Computed values

Calculations on an ordered monolayer of the alkyne C12H5F17 (Si-H* + R-C≡CH → Si-CH=CHR*, R = 1H,1H,2H,2H-perfluorodecyl) on H/Si(110) (1 ML, on-top sites) with BEEF-vdW on rev-vdW-DF2 geometries (remark: not checked against measurements; a small difference, which magnifies errors) yield a differential reaction energy per molecule from 2.39 to 3.19 molecules/nm² (negative = favorable) of -2.6 eV. Calculations on Zn_3/SiO2(101) (α-cristobalite, 2.4 OSiMe3 nm⁻², 2.4 OH nm⁻²) (most favorable adsorption geometry found, cluster unreacted with the surface) with r²SCAN+rVV10 (remark: this method missed its lab check; an atom lies within the surface) yield an energy per metal atom referenced to the bulk phase of the metal of 1.36 eV and a cluster binding energy per atom with respect to atoms in vacuum (> 0 if bound) of 0.33 eV.